| Crystal | Symmetry | Method | Remark | Excess enthalpy over a mechanical mixture of C2/m Ge2TeSe6 and C2/m Ge2TeS6 [meV/atom] |
|---|---|---|---|---|
| Ge2TeSe4S2 | Cm | DFT-LDA | doubtful: it includes the strain energy of another functional's geometry | 15.49 |